DFT results

LiCuHPS₄ [P1, #1] by DFT-LDA (remark: doubtful: it includes the strain energy of another functional's geometry) => energy of mixing ΔE_mix (reference states: Cu₂HPS₄ and Li₂HPS₄, both in space group P1) 6.841 meV/atom